DFT results

According to DFT-r2SCAN, a (010) slab of monoclinic NiTa2Ge (P21/m) (slab thickness = 7.2 Å) has a surface energy of 2.66 J m-2. According to HISS, a (110) slab of cubic AlRuNbMg (F-43m) (slab thickness = 8.8 Å) has a workfunction of 4.23 eV. At the optPBE-vdW level, monoclinic IrPTe (P21/c) shows a lowest zone-center optical phonon frequency (negative if imaginary) of 96.49 cm-1. At the M06-SX level, ZnCd5Se3TeS2 (Pm) (remark: doubtful: it includes the strain energy of another functional's geometry) shows a formation energy referenced to the Pm phases of ZnCd5Se3Te3 and ZnCd5Se3S3 of 10.27 meV per atom. According to r2SCAN+rVV10, Cl_F (site 2 of 3) in monoclinic CrF5 (C2/c) (1 out of 30) has a total spin magnetic moment of the cell of 6 μB and a max. atomic spin moment ms of 1.077 μB. According to DFT-HSE06, Ti_Hf (site 3 of 4) in tetragonal Hf7C2N5 (I4/mmm) (Ti doping level: 14.3%) has a D(E) averaged from about 0.4 eV below to about 0.4 eV above EF of 0.221 states/eV per atom. At the DFT-r2SCAN level, neutral B_i in tetragonal SnZr2 (I4/mcm) (24-atom simulation cell) shows a D(E) averaged from about 0.4 eV below to about 0.4 eV above EF of 0.554 states/eV per atom. At the DFT-r2SCAN level, a (110) slab of cubic AlKFr2Cl6 (Fm-3m) (slab thickness = 7.5 Å) shows a surface energy of 0.23 J m-2. At the LAK level, neutral V_Mg (next to 6 Ag and 8 Mg) in rhombohedral Ag3Mg4 (R-3) (28-atom supercell, Ag-rich conditions) (remark: doubtful: it includes the strain energy of another functional's geometry) shows a ΔEf of 0.13 eV. At the r2SCAN+SOC level, a (100) slab of orthorhombic Sc3CAs (Cmcm) (slab thickness = 7.1 Å) (remark: doubtful: it includes the strain energy of another functional's geometry) shows a surface energy of 1.68 J m-2. At the DFT-PBEsol level, cubic AlWTaTi (F-43m) (remark: doubtful) shows a D(E) averaged from about 0.2 eV below to about 0.2 eV above EF of 0.354 states/eV per atom. At the DFT (LDA) level, neutral V_F in cubic AlNaCs2F6 (Fm-3m) (40-atom simulation cell) shows a total spin magnetic moment of the cell of 1 μB and a max. atomic spin moment ms of 0.365 μB. According to PBEsol+DMFT, a (100) slab of tetragonal Pt2CoW (I4/mmm) (slab thickness = 5.7 Å) has a max. long-lived d moment (PM state) of 1.670 μB and a largest instantaneous d-electron local moment of 1.900 μB. At the DFT-HSE06 level, a (110) slab of tetragonal CrWB2 (I41md) (slab thickness = 5.3 Å) shows a calculated band gap of 0.00 eV. According to DFT-r2SCAN, a (110) slab of tetragonal RhTaZr2 (P4/mmm) (slab thickness = 7.0 Å) has a D(E) averaged from about 0.2 eV below to about 0.2 eV above EF of 1.290 states/eV per atom. At the DFT-r2SCAN level, HfSb2 (P4/nmm) shows a lattice parameter along the a axis of 4.124 angstrom and a unit-cell parameter c of 8.544 angstrom. At the DFT-PBEsol level, Ge_Bi in rhombohedral Bi2YLa (R-3m) (1 out of 14) shows a D(E) averaged from about 0.4 eV below to about 0.4 eV above EF of 0.294 states/eV per atom. According to r2SCAN0, neutral V_Zr in hexagonal ordered ZrBr1.5Cl1.5 (P-62m) (24-atom simulation cell) has a calculated widest DOS gap near the Fermi level EF of 2.419 eV and a calculated energy gap between occupied and unoccupied states of 2.419 eV. At the DFT-HSE06 level, a (110) slab of orthorhombic Sn2SSe2Te (Imm2) (slab thickness = 10.9 Å) shows a workfunction of 4.82 eV. At the HSE12s level, S substituting for N in V3PdN (R-3m) (1 in 7) (remark: doubtful: the cells may differ in a second way, such as a distortion that only some of them made, so their differences needn't come from the stated change) shows a D(E) averaged from about 0.4 eV below to about 0.4 eV above EF of 0.485 states/eV per atom. According to DFT-r2SCAN, neutral V_Sc (site 4 of 5) in monoclinic AlSc5YN7 (Cm) (42-atom simulation cell) has an average displacement of first-nearest-neighbor atoms away from the defect site of 0.163 angstrom and a maximum change in position of a host atom of 0.183 angstrom. At the rev-vdW-DF2 level, a (001) film of PbCl2 (about 9 Å thick, with F for the outermost Cl) shows a nearest-neighbor distance averaged over all atoms of 2.617 angstrom, a thickness t measured between outermost atomic centres of 6.264 angstrom and a dNN between a substituted site and the rest of the film of 2.440 angstrom. According to GAM, As_S (next to 3 Cr and 1 In) in A-site-ordered spinel Cr4InCuS8 (1 out of 16) (remark: doubtful: it includes the strain energy of another functional's geometry) has a substitution energy E_sub of 1.96 eV. According to PET-OMat-S+D3(BJ) (machine-learned potential), Te_Br in monoclinic PtBr2I2 (C2/m) (1 out of 10) has a substitution energy E_sub of 1.32 eV. At the DFT-r2SCAN level, tetragonal GaCoMn (I4mm) shows a cell volume per atom of 12.8 Å3/atom. According to DFT-HSE06, Ni_Fe in D019 Fe3Ge (P63/mmc) (Ni doping level: 5.56%) has a D(E) averaged from about 0.4 eV below to about 0.4 eV above EF of 0.324 states/eV per atom, a spin polarisation in the vicinity of the Fermi level of -25.13 %, a total spin magnetic moment of the cell of 49.72 μB and a max. atomic spin moment ms of 3.102 μB. At the r2SCAN+D3(BJ) level, a sheet of V2Sn3Se10 (C2/m) (2 layers) shows a workfunction of 5.90 eV. At the DFT-PBEsol level, the (010) surface of BaO3 (Aea2) (7.1 Å film) shows a calculated minimum direct band gap of 2.572 eV. According to DFT-r2SCAN, tetragonal ordered AuIn0.5Al1.5 (P-4m2) has a lattice parameter along the a axis of 4.359 angstrom and a unit-cell parameter c of 6.129 angstrom. According to DFT-r2SCAN, Cl_Se in orthorhombic CsPSSe2 (Immm) (1 out of 16) has a lattice parameter along the a axis of 7.415 angstrom, a cell parameter along the b axis of 9.333 angstrom, a unit-cell parameter c of 9.748 angstrom, a ⟨dNN⟩ at the dopant site of 2.761 angstrom and a per-atom volume change ΔV/V0 of -1.038 %. According to HISS, cubic Nb4SbSe8 (F-43m) has a calculated band gap of 0.00 eV. According to r2SCAN+D3(BJ), a freestanding sheet of rhombohedral VZr3Te8 (R-3m) (2L) has a nearest-neighbor distance averaged over all atoms of 2.833 angstrom, a thickness t measured between outermost atomic centres of 10.66 angstrom and a mean interlayer spacing ⟨d⟩ of 7.006 angstrom.